First-principles data

| Crystal | System | Functional | Remark | log10 of the reverse-reaction rate per second with zero-point vibrational energy correction, 125 °C | log10 of the reverse-reaction rate per second with zero-point vibrational energy correction, 400 °C |
|---|---|---|---|---|---|
| a regular Si-O bond near the interface of SiO2 on Si0.5Ge0.5(001) strained to Si | 0.6 Å into the Si0.5Ge0.5 from interface 1, total charge 0, reaction: Si-O + H2 → Si-H + H-O | r2SCAN + transition-state theory with a kT/h prefactor | one path at one site in one model; not checked against measurements | 6.3 | 9.2 |
| unsaturated Si bond (backing atoms Ge, Ge, O) in the vicinity of the boundary between HfO2/SiO2 and Si0.75Ge0.25(001) constrained to the Si in-plane lattice parameter | 0.4 Å into the Si0.75Ge0.25 from interface 4, the lower (001) face of Si0.75Ge0.25 against SiO2, total charge +1, reaction: Si-H + H on an anion → bare Si + H2 | r2SCAN + transition-state theory with a kT/h prefactor | one path at one site in one model; the same calculation in HSE06 missed its lab check | 5.8 | 9.0 |
| near-interface oxygen vacancy in a-Al2O3/a-In3GaZn2O8 | 6.6 Å into the amorphous In3GaZn2O8 from interface 2, total charge 0, reaction: the O vacancy + H2 → 2 H on its cations | r2SCAN+rVV10 + transition-state theory with a kT/h prefactor | one path at one site in one model; the H2 is bound to the site; an end point may not be fully relaxed; more than one step, with one saddle converged; not checked against measurements | 1.0 | 6.1 |
| near-interface oxygen vacancy in a-Al2O3/a-InGaZnO4 | 2.0 Å into the amorphous Al2O3 from interface 2, total charge +2, reaction: H in the O vacancy + H on a nearby anion → the vacancy + H2 | HISS + transition-state theory with a kT/h prefactor | one path at one site in one model; may include a change elsewhere in the stack; not checked against measurements | 1.7 | 6.5 |
| O dangling bond (backed by one Si) near the interface of SiO2 on Si0.75Ge0.25(001) strained to Si | 5.3 Å into the amorphous SiO2 from interface 1, total charge 0, reaction: O-H + H′2 → O-H′ + HH′ | RPBE + transition-state theory with a kT/h prefactor | one path at one site in one model; the products have a lower arrangement; the same calculation in HSE06 missed its lab check | -21.9 | -7.4 |
| a regular C-C bond near the interface of SiO2 on the polar faces of 4H-SiC (model 4) | 1.1 Å into the 4H-SiC from interface 1, the Si face, (0001), of 4H-SiC against SiO2, total charge +1, reaction: among the atoms of C-H-C, a step that breaks C-H and forms C-C and O-H | HSE06 + transition-state theory with a kT/h prefactor | one path at one site in one model; a more direct path may be much lower; the products have a lower arrangement; not checked against measurements | -3.2 | 3.6 |
| Si dangling bond with mixed back-bonding (two O, one Si) near SiO2-covered Si(001), model 2 | 0.9 Å into the amorphous SiO2 from interface 1, total charge 0, reaction: Si-H + H2O → Si-OH + H2 | HISS + transition-state theory with a kT/h prefactor | one path at one site in one model; the products have a lower arrangement; not checked against measurements | -6.6 | 1.6 |
| a regular O atom near the interface of amorphous HfO2 on amorphous InGaZnO4 | 0.7 Å into the amorphous HfO2 from interface 2, total charge +1, reaction: O-H → H on another O, sought towards the channel's middle | r2SCAN + transition-state theory with a kT/h prefactor | one path at one site in one model; not checked against measurements | 6.8 | 9.5 |
| a Ge dangling bond (backed by two O and one Ge) near the interface of GeO2 on Ge(001) (model 2) | 1.1 Å into the amorphous GeO2 from interface 1, total charge 0, reaction: Ge• + HF → Ge-F + H | r2SCAN+rVV10 + transition-state theory with a kT/h prefactor | one path at one site in one model; a route with other bond changes is lower; an end point may not be fully relaxed; more than one step, with one saddle converged; not checked against measurements | 5.1 | 8.5 |
| an N dangling bond (backed by three Ga) near the interface of Al2O3 on GaN(0001) | 1.0 Å into the GaN from interface 2, the N face, (000-1), of GaN against Al2O3, total charge +1, reaction: among the atoms of N-H + H on an anion, a step that breaks N-H, O-H, Al-O, Al-O and Al-O and forms N-H, O-Al and O-H | r2SCAN + transition-state theory with a kT/h prefactor | one path at one site in one model; a more direct path may be much lower; more than one step, with one saddle converged; not checked against measurements | -3.2 | 3.6 |
| near-interface trivalent silicon (two Si back bonds, one O back bond), Al2O3 on Si(001) | 0.6 Å into the Si from interface 2, the lower (001) face of Si against Al2O3, total charge +1, reaction: Si-H + H on an anion → bare Si + H2 | HISS + transition-state theory with a kT/h prefactor | one path at one site in one model; the same calculation in HSE06 missed its lab check | 8.7 | 10.6 |
| Si dangling bond with two Si and one O back bonds near the interface of Si(001) with a HfO2/SiO2 stack | 0.5 Å into the Si from interface 4, the lower (001) face of Si against SiO2, total charge +1, reaction: Si-H + H on an anion → bare Si + H2 | HSE06 + transition-state theory with a kT/h prefactor | one path at one site in one model; this method missed its lab check | 6.2 | 9.2 |
| an O vacancy near the interface of amorphous Al2O3 on amorphous InGa3Zn2O8 | 0.7 Å into the amorphous Al2O3 from interface 1, total charge 0, reaction: the O vacancy + H2 → 2 H on its cations | RPBE + transition-state theory with a kT/h prefactor | one path at one site in one model; not checked against measurements | -10.9 | -0.9 |
| near-interface oxygen vacancy in a-Al2O3/a-SiO2 | 0.5 Å into the amorphous SiO2 from interface 1, total charge +1, reaction: H in the O vacancy → the vacancy + H on a nearby anion | r2SCAN + transition-state theory with a kT/h prefactor | one path at one site in one model; more than one step, with one saddle converged; the products have a lower arrangement; not checked against measurements | 9.2 | 10.9 |
| an N vacancy near the interface of Al2O3 on Al0.25Ga0.75N(0001) | 4.0 Å into the Al0.25Ga0.75N from interface 1, the Ga face, (0001), of Al0.25Ga0.75N against Al2O3, total charge +2, reaction: H in the N vacancy → the vacancy + H on a nearby anion | HSE06 + transition-state theory with a kT/h prefactor | one path at one site in one model; the products have a lower arrangement; not checked against measurements | 4.6 | 8.2 |
| non-defect O atom near the interface of a-InGaZn4O7 with an a-HfO2 overlayer | 5.4 Å into the amorphous HfO2 from interface 1, total charge +1, reaction: O-H → H on another O, sought towards the channel's middle | HISS + transition-state theory with a kT/h prefactor | one path at one site in one model; not checked against measurements | 3.8 | 7.8 |
| N(Si)2 dangling-bond defect near the interfaces of Si3N4 with the polar faces of GaN | 5.5 Å into the amorphous Si3N4 from interface 1, the Ga face, (0001), of GaN against Si3N4, total charge 0, reaction: N• + H2 → N-H + H | r2SCAN+rVV10 + transition-state theory with a kT/h prefactor | one path at one site in one model; the released atom ends up bonded, not free; not checked against measurements | 0.1 | 5.6 |
| N dangling bond (backed by two Si) near the interface of Si3N4 on Si(001) | 4.3 Å into the amorphous Si3N4 from interface 2, total charge 0, reaction: N• + H2 → N-H + H | r2SCAN+rVV10 + transition-state theory with a kT/h prefactor | one path at one site in one model; not checked against measurements | 7.4 | 9.9 |
| near-interface oxygen vacancy in a-Al2O3/a-InGaZn4O7 | 1.4 Å into the amorphous InGaZn4O7 from interface 2, total charge 0, reaction: the O vacancy + H2 → 2 H on its cations | HSE06 + transition-state theory with a kT/h prefactor | one path at one site in one model; not checked against measurements | -2.9 | 3.8 |
| regular Al-O bond near the interface of Al2O3 on As-terminated In0.5Ga0.5As(001) | 1.0 Å into the amorphous Al2O3 from interface 1, the upper As-terminated (001) face of In0.5Ga0.5As against Al2O3, total charge 0, reaction: Al-O + H2O → Al-OH + H-O | HISS + transition-state theory with a kT/h prefactor | one path at one site in one model; the bonds that change differ from those named; not checked against measurements | -22.3 | -7.7 |
| dangling bond on a Ga atom back-bonded to two As and one O, near the interface between Al2O3 and GaAs(001) terminated by Ga | 0.8 Å into the GaAs from interface 1, the upper cation-terminated (001) face of GaAs against Al2O3, total charge +1, reaction: Ga-H → bare Ga + H in a nearby bond | r2SCAN + transition-state theory with a kT/h prefactor | one path at one site in one model; the bonds that change differ from those named; the products have a lower arrangement; not checked against measurements | 10.8 | 11.9 |
| O vacancy in the vicinity of the a-InGaZnO4/a-SiO2 interface (model no. 2) | 6.4 Å into the amorphous InGaZnO4 from interface 2, total charge 0, reaction: the O vacancy + H2 → 2 H on its cations | RPBE + transition-state theory with a kT/h prefactor | one path at one site in one model; not checked against measurements | 0.7 | 5.9 |
| near-interface trivalent silicon (two Si back bonds, one O back bond), HfO2 on Si(001) | 0.4 Å into the Si from interface 1, the upper (001) face of Si against HfO2, total charge 0, reaction: Si• + HF → Si-F + H | r2SCAN + transition-state theory with a kT/h prefactor | one path at one site in one model; the released atom ends up bonded, not free; an end point may not be fully relaxed; more than one step, with one saddle converged; not checked against measurements | -5.0 | 2.6 |
| near-interface Ge dangling-bond defect backed by one Ge and two Si at SiO2 on relaxed Si0.25Ge0.75(001) | 1.4 Å into the Si0.25Ge0.75 from interface 1, total charge +1, reaction: Ge-H + H on an anion → bare Ge + H2 | HISS + transition-state theory with a kT/h prefactor | one path at one site in one model; the same calculation in HSE06 missed its lab check | 7.5 | 9.9 |
| non-defect Zn-O bond near the interface of a-InGa3Zn2O8 covered by a-HfO2 | 0.2 Å into the amorphous InGa3Zn2O8 from interface 2, total charge 0, reaction: Zn-O + H2 → Zn-H + H-O | HISS + transition-state theory with a kT/h prefactor | one path at one site in one model; not checked against measurements | 3.5 | 7.6 |